| Formula | Space group | System | Method | Remark | Result |
|---|---|---|---|---|---|
| PdPtSe<sub>3</sub>Te | Pc, No. 7 | neutral vacancy on the Se sublattice (site 1 of 3), 24-atom simulation cell | r2SCAN-L | - | DOS within ~0.4 eV of E<sub>F</sub> 0.391 states/eV per atom |
| BaBiO3 | P-1 | Se substituting for Bi (site 2 of 2), 1 in 6 | OFR2 | - | DOS within ~0.4 eV of E<sub>F</sub> 0.103 states/eV per atom |
| PtTi | P4/mmm, No. 123 | - | AM05 | - | DOS within ~0.4 eV of E<sub>F</sub> 1.000 states/eV per atom |
| antiperovskite InNSc<sub>3</sub> | Pm-3m, No. 221 | Lu on the In site, x_Lu = 14.3% | r2SCAN meta-GGA | - | DOS within ~0.4 eV of E<sub>F</sub> 0.578 states/eV per atom |
| delta′-dititanium nitride | - | - | MS2 | - | DOS within ~0.4 eV of E<sub>F</sub> 0.469 states/eV per atom |
| Br<sub>4</sub>I<sub>2</sub>NbRb<sub>2</sub> | I4/mmm, No. 139 | - | r2SCAN meta-GGA | doubtful: a missing or small moment may come from starting with too little spin, or none | DOS within ~0.4 eV of E<sub>F</sub> 0.767 states/eV per atom |
| Al3N2As | P63mc | - | LDA+SOC | - | DOS within ~0.4 eV of E<sub>F</sub> 0.154 states/eV per atom |
| Hf<sub>2</sub>S<sub>4</sub>Se<sub>2</sub>Ta | P-1, No. 2 | Sb on the Se site, 1 in every 8 substituted | r2SCAN meta-GGA | - | DOS within ~0.4 eV of E<sub>F</sub> 0.256 states/eV per atom |
| La<sub>2</sub>MgZn<sub>3</sub> | P4/mmm, No. 123 | - | DFT (PBEsol) | - | DOS within ~0.4 eV of E<sub>F</sub> 0.761 states/eV per atom |
| ScPd5Si | P4/mmm | - | DFT (PBEsol) | - | DOS within ~0.4 eV of E<sub>F</sub> 0.225 states/eV per atom |
| Mg2Ni3As | R-3m | neutral Ni vacancy, 24-atom cell | HSE06 hybrid DFT | - | DOS within ~0.4 eV of E<sub>F</sub> 0.349 states/eV per atom |
| Al<sub>4</sub>CoCu | P3m1, No. 156 | Ga on the Al site (next to 9 Al and 3 Cu), 1 in every 16 substituted | optB88-vdW | - | DOS within ~0.4 eV of E<sub>F</sub> 0.486 states/eV per atom; near-E<sub>F</sub> spin polarization -13.59 %; total spin moment per cell 2.141 μ_B; max. atomic spin moment m<sub>s</sub> 0.578 μ_B |
| Al<sub>2</sub>C<sub>2</sub>HfTi<sub>3</sub> | P3m1, No. 156 | - | r2SCAN-L | - | DOS within ~0.4 eV of E<sub>F</sub> 0.383 states/eV per atom |
| C<sub>2</sub>Hf<sub>4</sub>N<sub>3</sub>Zr | I4mm, No. 107 | neutral C-on-N antisite defect (site 3 of 3), 50-atom simulation cell | DFT (PBEsol) | - | DOS within ~0.4 eV of E<sub>F</sub> 0.245 states/eV per atom |
| NiRu<sub>2</sub> | Cmcm, No. 63 | Au on the Ni site, 1 in every 12 substituted | HSE06 hybrid DFT | - | DOS within ~0.4 eV of E<sub>F</sub> 0.827 states/eV per atom |
| B<sub>2</sub>NRh<sub>2</sub>Sr | I4/mmm, No. 139 | Ca on the Sr site, 1 in every 5 substituted | HSE06 hybrid DFT | - | DOS within ~0.4 eV of E<sub>F</sub> 0.166 states/eV per atom |